When beryllium hopping between interstitial positions in orthorhombic ZrSi$_2$ [Cmcm, #63] (axis convention c < a < b) is calculated with r2SCAN, the Bader charge of Be (in the lowest state) is 1.47 e, the magnetic moment of Be (in the lowest state) is 0 μB, the relaxation volume (in the lowest state) is 6.7 Å³, the shortest Be-Si distance (in the lowest state) is 2.20 Å and the shortest Be-Zr distance (in the lowest state) is 2.83 Å.